DFT results

amorphous hydrogenated silicon nitride (SiN:H) with 20 atomic percent hydrogen (simulation cell Si44N62H26), reaction Si-H + H2S → Si-SH + H2 of one molecule with one Si-H bond, at one 1.48 Å Si–H bond selected for a low product energy, attacked Si coordinated by 1 H and 3 N, leaving H by 1 Si | transition-state theory on r2SCAN+rVV10 (remark: not checked against measurements; the glass is a bond-switching model; no tunnelling or back reaction) | log₁₀(k0/s⁻¹) at 25 °C, with the zero-point term absorbed into the prefactor k0 13.3 | log10 of the rate constant in s⁻¹ from the pre-reaction complex at 400 °C -2.5 | decadic logarithm of the rate in s⁻¹, normalised per bond, with the dissolved molecules in equilibrium with 1 bar of gas at 400 °C -4.3 | log₁₀(k0/s⁻¹) at 400 °C, with the zero-point term absorbed into the prefactor k0 12.4 | log10 of the rate constant in s⁻¹ from the pre-reaction complex at 900 °C 3.6 | decadic logarithm of the rate in s⁻¹, normalised per bond, with the dissolved molecules in equilibrium with 1 bar of gas at 900 °C 0.1
a-SiCN:H with 39 at.% H (modeled as Si36N22C28H54), reaction Si-H + H2S → Si-SH + H2 of one molecule with one Si-H bond, for a representative 1.5 Å bond between the Si under attack (bound to 1 H, 1 N, 2 C) and the leaving-group H (bound to 1 Si) | transition-state theory on r2SCAN+rVV10 (remark: not checked against measurements; the glass is a bond-switching model; no tunnelling or back reaction) | log₁₀(k0/s⁻¹) at 25 °C, with the zero-point term absorbed into the prefactor k0 12.9 | log10 of the rate constant in s⁻¹ from the pre-reaction complex at 400 °C -4.0 | decadic logarithm of the rate in s⁻¹, normalised per bond, with the dissolved molecules in equilibrium with 1 bar of gas at 400 °C -7.6 | log₁₀(k0/s⁻¹) at 400 °C, with the zero-point term absorbed into the prefactor k0 12.1 | log10 of the rate constant in s⁻¹ from the pre-reaction complex at 900 °C 2.6 | decadic logarithm of the rate in s⁻¹, normalised per bond, with the dissolved molecules in equilibrium with 1 bar of gas at 900 °C -2.0
amorphous Si2N2O, reaction Si-N + H2O → Si-OH + H-N of one molecule with one Si-N bond, at one 1.79 Å bond picked for a low transition state, with the attacked Si bonded to 4 N, and the leaving N to 3 Si at angles of 93° and 156° to the bond | transition-state theory on r2SCAN+rVV10 (remark: not checked against measurements; a learned potential made the glass; no tunnelling or back reaction) | log₁₀(k0/s⁻¹) at 900 °C, with the zero-point term absorbed into the prefactor k0 12.7
porous OSG (SiCOH) network of composition Si27C18O45H54 with three Si atoms for every two methyl groups, reaction Si-CH3 + HCl → Si-Cl + CH4 of one molecule with one Si-CH3 bond, attack at the Si of one SiO3C1 unit, 1.84 Å bond picked for low final-state energy, leaving C attached to 3 H and 1 Si at 110°, 111° and 111° to this bond | transition-state theory on r2SCAN+rVV10 (remark: not checked against measurements; the glass is a bond-switching model; no tunnelling or back reaction) | log₁₀(k0/s⁻¹) at 25 °C, with the zero-point term absorbed into the prefactor k0 12.1 | log10 of the rate constant in s⁻¹ from the pre-reaction complex at 400 °C -3.1 | decadic logarithm of the rate in s⁻¹, normalised per bond, with the dissolved molecules in equilibrium with 1 bar of gas at 400 °C -6.8 | log₁₀(k0/s⁻¹) at 400 °C, with the zero-point term absorbed into the prefactor k0 12.0 | log10 of the rate constant in s⁻¹ from the pre-reaction complex at 900 °C 3.3 | decadic logarithm of the rate in s⁻¹, normalised per bond, with the dissolved molecules in equilibrium with 1 bar of gas at 900 °C -1.4
amorphous SiOCN with 11% H (modelled as Si40O40N18C10H14), reaction Si-O + H2 → Si-H + H-O of one molecule with one Si-O bond, at one 1.67 Å bond picked for a low transition state, with the attacked Si bonded to 3 O and 1 C, and the leaving O to 2 Si at an angle of 158° to the bond | transition-state theory on r2SCAN+rVV10 (remark: not checked against measurements; the glass is a bond-switching model; other bonds change too; the highest of 2 saddles; rough, as the saddle's unstable mode wasn't resolved; no tunnelling or back reaction) | log₁₀(k0/s⁻¹) at 25 °C, with the zero-point term absorbed into the prefactor k0 9.2 | log10 of the rate constant in s⁻¹ from the pre-reaction complex at 400 °C -4.4 | decadic logarithm of the rate in s⁻¹, normalised per bond, with the dissolved molecules in equilibrium with 1 bar of gas at 400 °C -8.4 | log₁₀(k0/s⁻¹) at 400 °C, with the zero-point term absorbed into the prefactor k0 10.1 | log10 of the rate constant in s⁻¹ from the pre-reaction complex at 900 °C 1.9 | decadic logarithm of the rate in s⁻¹, normalised per bond, with the dissolved molecules in equilibrium with 1 bar of gas at 900 °C -2.2
borophosphosilicate glass with three B and two P to 14 Si (modelled as Si28B6P4O75), reaction B-O + H2O → B-OH + H-O of one molecule with one B-O bond, at one 1.36 Å bond picked for a low transition state, with the attacked B bonded to 3 O, and the leaving O to 1 B and 1 Si at an angle of 160° to the bond | transition-state theory on r2SCAN+rVV10 (remark: not checked against measurements; the glass is a bond-switching model; no tunnelling or back reaction) | log₁₀(k0/s⁻¹) at 25 °C, with the zero-point term absorbed into the prefactor k0 14.5 | log10 of the rate constant in s⁻¹ from the pre-reaction complex at 400 °C 7.5 | decadic logarithm of the rate in s⁻¹, normalised per bond, with the dissolved molecules in equilibrium with 1 bar of gas at 400 °C 2.7 | log₁₀(k0/s⁻¹) at 400 °C, with the zero-point term absorbed into the prefactor k0 13.6 | log10 of the rate constant in s⁻¹ from the pre-reaction complex at 900 °C 9.8 | decadic logarithm of the rate in s⁻¹, normalised per bond, with the dissolved molecules in equilibrium with 1 bar of gas at 900 °C 3.5
amorphous silicon oxyfluoride (SiOF) whose F atomic fraction is 7% (represented by Si36F8O68), reaction Si-F + H2O → Si-OH + HF of one molecule with one Si-F bond, for a single 1.58 Å bond judged typical, the attacked silicon binding fluorine at 1.58 Å and three oxygen atoms at 1.60, 1.61 and 1.61 Å, the leaving fluorine binding 1 Si | transition-state theory on r2SCAN+rVV10 (remark: not checked against measurements; the glass is a bond-switching model; no tunnelling or back reaction) | log₁₀(k0/s⁻¹) at 25 °C, with the zero-point term absorbed into the prefactor k0 14.6 | log10 of the rate constant in s⁻¹ from the pre-reaction complex at 400 °C 6.5 | decadic logarithm of the rate in s⁻¹, normalised per bond, with the dissolved molecules in equilibrium with 1 bar of gas at 400 °C -1.2 | log₁₀(k0/s⁻¹) at 400 °C, with the zero-point term absorbed into the prefactor k0 13.5 | log10 of the rate constant in s⁻¹ from the pre-reaction complex at 900 °C 9.1 | decadic logarithm of the rate in s⁻¹, normalised per bond, with the dissolved molecules in equilibrium with 1 bar of gas at 900 °C 1.7
amorphous-phase SiO2, reaction Si-O + H2 → Si-H + H-O of one molecule with one Si-O bond, breaking one 1.62 Å bond, chosen for its low saddle-point energy, between an attacked Si with 4 O ligands and a leaving O linking 2 Si at an angle of 132° | transition-state theory on r2SCAN+rVV10 (remark: not checked against measurements; a learned potential made the glass; no tunnelling or back reaction) | log₁₀(k0/s⁻¹) at 25 °C, with the zero-point term absorbed into the prefactor k0 11.0 | log10 of the rate constant in s⁻¹ from the pre-reaction complex at 400 °C -5.2 | decadic logarithm of the rate in s⁻¹, normalised per bond, with the dissolved molecules in equilibrium with 1 bar of gas at 400 °C -9.1 | log₁₀(k0/s⁻¹) at 400 °C, with the zero-point term absorbed into the prefactor k0 11.0 | log10 of the rate constant in s⁻¹ from the pre-reaction complex at 900 °C 1.5 | decadic logarithm of the rate in s⁻¹, normalised per bond, with the dissolved molecules in equilibrium with 1 bar of gas at 900 °C -2.4
amorphous SiO2 with one OH group to six Si (modelled as Si36O75H6), reaction Si-O + H2 → Si-H + H-O of one molecule with one Si-O bond, at one 1.61 Å bond picked as typical, with the attacked Si bonded to 4 O, and the leaving O to 2 Si at an angle of 157° to the bond | transition-state theory on r2SCAN+rVV10 (remark: not checked against measurements; the glass is a bond-switching model; no tunnelling or back reaction) | log₁₀(k0/s⁻¹) at 25 °C, with the zero-point term absorbed into the prefactor k0 11.8 | log10 of the rate constant in s⁻¹ from the pre-reaction complex at 400 °C -5.2 | decadic logarithm of the rate in s⁻¹, normalised per bond, with the dissolved molecules in equilibrium with 1 bar of gas at 400 °C -13.9 | log₁₀(k0/s⁻¹) at 400 °C, with the zero-point term absorbed into the prefactor k0 11.6 | log10 of the rate constant in s⁻¹ from the pre-reaction complex at 900 °C 1.8 | decadic logarithm of the rate in s⁻¹, normalised per bond, with the dissolved molecules in equilibrium with 1 bar of gas at 900 °C -5.2
phosphorus-doped oxide (PSG) with 1 P per 8 Si (Si32P4O74 cell), reaction Si-O + HBr → Si-Br + H-O of one molecule with one Si-O bond, representative scissile bond of 1.62 Å, attacked Si center 4-fold coordinated by O, departing O 2-fold by Si with a bond angle of 148° | transition-state theory on r2SCAN+rVV10 (remark: not checked against measurements; the glass is a bond-switching model; rough, as the saddle's unstable mode wasn't resolved; no tunnelling or back reaction) | log₁₀(k0/s⁻¹) at 25 °C, with the zero-point term absorbed into the prefactor k0 11.6 | log10 of the rate constant in s⁻¹ from the pre-reaction complex at 400 °C 4.9 | decadic logarithm of the rate in s⁻¹, normalised per bond, with the dissolved molecules in equilibrium with 1 bar of gas at 400 °C -9.9 | log₁₀(k0/s⁻¹) at 400 °C, with the zero-point term absorbed into the prefactor k0 11.8 | log10 of the rate constant in s⁻¹ from the pre-reaction complex at 900 °C 7.9 | decadic logarithm of the rate in s⁻¹, normalised per bond, with the dissolved molecules in equilibrium with 1 bar of gas at 900 °C -3.6
OSG network (SiCOH) of composition Si30C10O55H30 with a third as many CH3 groups as silicon atoms, reaction Si-CH3 + HF → Si-F + CH4 of one molecule with one Si-CH3 bond, attack at the Si of one SiO3C1 unit, 1.83 Å bond picked for low final-state energy, leaving C attached to 3 H and 1 Si at 110°, 111° and 112° to this bond | transition-state theory on r2SCAN+rVV10 (remark: not checked against measurements; the glass is a bond-switching model; no tunnelling or back reaction) | log₁₀(k0/s⁻¹) at 25 °C, with the zero-point term absorbed into the prefactor k0 14.4 | log10 of the rate constant in s⁻¹ from the pre-reaction complex at 400 °C 3.0 | decadic logarithm of the rate in s⁻¹, normalised per bond, with the dissolved molecules in equilibrium with 1 bar of gas at 400 °C -3.7 | log₁₀(k0/s⁻¹) at 400 °C, with the zero-point term absorbed into the prefactor k0 13.3 | log10 of the rate constant in s⁻¹ from the pre-reaction complex at 900 °C 7.1 | decadic logarithm of the rate in s⁻¹, normalised per bond, with the dissolved molecules in equilibrium with 1 bar of gas at 900 °C 0.2
hydrogenated a-SiC containing 42 atom % H (Si40C44H60 supercell), reaction Si-CH3 + HF → Si-F + CH4 of one molecule with one Si-CH3 bond, at one 1.89 Å bond picked for a low product, with the attacked Si bonded to 4 C, and the leaving C to 3 H and 1 Si at angles of 104°, 109° and 122° to the bond | transition-state theory on r2SCAN+rVV10 (remark: not checked against measurements; the glass is a bond-switching model; no tunnelling or back reaction) | log₁₀(k0/s⁻¹) at 25 °C, with the zero-point term absorbed into the prefactor k0 13.3 | log10 of the rate constant in s⁻¹ from the pre-reaction complex at 400 °C -1.5 | decadic logarithm of the rate in s⁻¹, normalised per bond, with the dissolved molecules in equilibrium with 1 bar of gas at 400 °C -4.8 | log₁₀(k0/s⁻¹) at 400 °C, with the zero-point term absorbed into the prefactor k0 12.5 | log10 of the rate constant in s⁻¹ from the pre-reaction complex at 900 °C 4.2 | decadic logarithm of the rate in s⁻¹, normalised per bond, with the dissolved molecules in equilibrium with 1 bar of gas at 900 °C -0.2